First-principles data

With PET-OMat-S (machine-learned potential), we obtain for NiCuSrAs2 in I-4m2 a bulk elastic modulus of 72 GPa.